Computed values

At the r2SCAN meta-GGA level, As on Si's site in β-Si3N4 (P63/m) (charge -3, As relaxed off the site, like an interstitial beside a vacancy) shows an on-site IFC of As (softest axis) of 7.9 eV/Å², an intermediate principal on-site spring constant k_mid of arsenic of 15.1 eV/Å² and a maximum principal value of the onsite force-constant tensor Φii of the arsenic atom of 24.3 eV/Å².